Calculated properties

LAK gives Te_As in a sheet of WAsBr (in-plane εxx = εyy = +2%, 1/12 substitution) (remark: doubtful) a work function of 4.90 eV. revPBE predicts that a (1 0 0)-oriented TiNiSi2 surface [Pmn2_1] (9.5-Å-thick slab) has a work function of 4.19 eV. DFT (PBE) gives the (11-20) surface of SnGe [R-3m] (4.4 Å film, hydrogen-capped) a theoretical band gap of 1.35 eV. r2SCAN meta-GGA gives a (010) film of HfVO4 (about 13 Å thick ({110} on the underlying tetragonal axes)) a density of states within about 0.2 eV of the Fermi level of 0.172 states/eV per atom, a spin polarisation near the Fermi level of 100 % and a largest spin moment on one atom of 0.903 μB. DFT (PBE) gives the (11-20) surface of RhCo [P-6m2] (6.5 Å film) a magnetic moment of 1.36 μB per atom. DFT (PBE) gives a (10-10) slab of LiAg (around 8 angstroms thick, outermost lithium swapped out for cadmium) a work function of 4.06 eV. DFT (PBEsol) gives rutile HfO2 [P42/mnm] an electron effective mass of 0.73 electron masses. r2SCAN+D3(BJ) gives a 2D sheet of GaS [R-3m] (number of layers: 2) an electron affinity of 3.73 eV. DFT-LDA predicts that a (1 0 0)-oriented Ga3PSb2 surface [Imm2] (8.3-Å-thick slab) has an ionization energy of 5.00 eV. rev-vdW-DF2 gives the (100) surface of Cd2ZnS2Se [I-4m2] (4.1 Å film) an ionization energy of 5.73 eV. DFT (PBEsol) predicts that a (1 0 0)-oriented Mg4CdS5 surface [I-4m2] (6.0-Å-thick slab) has an electron affinity of 3.40 eV. DFT (PBE) gives a neutral O vacancy (next to 2 Ru and 1 W) in WRu2IrO8 [Cmmm] (24-atom cell, from the pure elements) (remark: doubtful: it includes the strain energy of another functional's geometry) a formation energy of 3.90 eV. PBE+D3(BJ) gives a 2D sheet of MgBrI [P3m1] (thickness 1 layer) (remark: doubtful) an ionization energy of 6.17 eV. HSE06 hybrid DFT gives the (010) surface of Al5InAs6 [Cm] (18.3 Å film) an electron affinity of 4.14 eV. SCAN gives Mg3PAs [Pm] a theoretical widest gap near the Fermi level of 1.605 eV and a theoretical gap between filled and empty levels of 1.605 eV. DFT (PBEsol) gives a neutral Co vacancy in Ru2CoNiAl4 [R-3m] (32-atom cell) a mean outward shift of the defect site's first shell of neighbours of -0.028 Å and a largest shift of a host atom of 0.038 Å.